Sc3FeO6 in R-3 by PBEsol (remark: not the ground state) => single-crystal elastic constant C44 74.99 GPa, highest spin magnetic moment among all atomic sites 3.922 μB, ν (Hill average) 0.316, polycrystalline longitudinal sound velocity 8.241 km/s, S-wave velocity of the polycrystalline material 4.274 km/s, elastic Debye temperature θ_D 633.7 K
Rb2NaTa3O9 in P-3m1, No. 164 by MACE-MPA-0 (machine-learned potential) => single-crystal elastic constant C44 127.0 GPa, ν (Hill average) 0.238, polycrystalline longitudinal sound velocity 6.699 km/s, S-wave velocity of the polycrystalline material 3.926 km/s, elastic Debye temperature θ_D 548.0 K
LaCrSi in P4/nmm, No. 129 by MACE-MPA-0 (machine-learned potential) => single-crystal elastic constant C44 5.98 GPa, ν (Hill average) 0.363
ScSe in P63/mmc, No. 194 by PET-OMat-S (machine-learned potential) => single-crystal elastic constant C44 65.31 GPa, ν (Hill average) 0.285, polycrystalline longitudinal sound velocity 5.282 km/s, S-wave velocity of the polycrystalline material 2.899 km/s, elastic Debye temperature θ_D 348.4 K